CaRh3B2 (11-21) (P6/mmm) / r2SCAN meta-GGA / surface energy σ 1.89 J m-2